{"compound": "O on B's site beside O on N's site in free-standing monolayer h-BN", "method": "rev-vdW-DF2", "remark": "the same atoms are lower as another defect; depends on the cell's size; not checked against measurements", "formation energy when neutral (from O2 gas, α-B and N2 gas) [eV]": 2.95}
{"compound": "2Cl_S (adjacent sites, opposite S planes) in freestanding 1L 2H-WS2", "method": "HSE06", "remark": "a lower bound, as the guest's own compounds aren't counted; not checked against measurements", "E_form of the neutral defect, W-rich, Cl reference: Cl2 gas [eV]": 0.70, "E_form of the neutral defect, S-rich, Cl reference: Cl2 gas [eV]": 3.44}
{"compound": "single I atom adsorbed on a suspended 2H-MoTe2 monolayer", "method": "HSE06", "remark": "not checked against measurements", "ΔH_f (neutral, Δμ_I = 0, bulk I reference) [eV]": 0.55}
{"compound": "Sn_W–H_ad complex in free-standing monolayer 2H-WSe2", "method": "rev-vdW-DF2", "remark": "the same atoms are lower as another defect; not checked against measurements", "formation energy when neutral (from α-Sn, H2 gas and bcc W) [eV]": 4.46}